DFT results

[r²SCAN+rVV10] magnesium telluride in P-3m1: shear modulus = 9 GPa, Young's modulus = 24 GPa
[HSE06 hybrid DFT] SnGe4 in I41/a: theoretical least direct gap = 0.30 eV, theoretical band gap with spin-orbit coupling = 0.17 eV
[HSE06 hybrid DFT] CsAgHfTe3 in Cmcm: theoretical band gap = 0.36 eV
[HSE06 hybrid DFT] BaSrGeO4 in P212121: theoretical least direct gap = 5.84 eV, theoretical band gap with spin-orbit coupling = 5.83 eV
[the study of a defect (r²SCAN, against HSE06's band edges, with one trapped carrier's self-interaction removed)] Rb2Zn2O3 in P21/m, point defect Li_Zn: dopant's formation energy in mid-gap = 0.18 eV
[HSE06 hybrid DFT] Ca3Al3NbSi2O14 in P321: theoretical band gap = 5.69 eV
[r²SCAN+rVV10] ZnSbO3F in Immm: density = 6.26 g/cm³, energy above competing phases = 1 meV/atom, cohesive energy = 4.23 eV/atom
[r²SCAN+rVV10] Zn4Re2Te3O20 in P-3: shear modulus = 36 GPa, Young's modulus = 92 GPa
[r2SCAN meta-GGA] (010) Ba2ThO4 surface in Pbam (remark: on (010), next to Ba and O): energy of H2's fragments side by side in r2SCAN = -0.22 eV
[r2SCAN meta-GGA] K12BaY13SbS25 in P1: formation energy = -2.15 eV per atom
[r²SCAN+rVV10] CdZnBe3S5 in P1: bulk modulus = 86 GPa
[r²SCAN+rVV10] Sr24MoSi7O7N in P1: bulk modulus = 50 GPa